Calculated properties

tetragonal Ca2Rh3ZnAs4 in P-4m2 / r²SCAN / hyperbolic window width 0.00 eV / mean imaginary part of the interband dielectric function from 800 to 2500 nm 30
quadruple perovskite DyCu3Fe4O12 in Im-3 / r2SCAN+U / energy separation to the next valence band of the same spin 0.00 eV
monoclinic C5H3BrOS in P21/c / r2SCAN with spin–orbit coupling / spin splitting of the valence band 0.00 meV / valence-band spin-splitting constant 0.00 eV Å / conduction band spin-splitting energy 0.00 meV / conduction band spin splitting parameter αc 0.00 eV Å
trigonal Hf2NiPd3Al2 in P3m1 / r²SCAN / compression modulus 166 GPa